Computed values

PBEsol on HSE06 geometries predicts that a substitutional C dopant complexed with a substitutional Au dopant in Si-I (charge -1, spin 1, about C3v symmetry, nucleus: Si with 4 Si at 2.35 to 2.38 Å, 5.51 Å from the atom with the most spin, mean of 3 alike) has a Voronoi atomic spin population ρ of 0.008 electrons.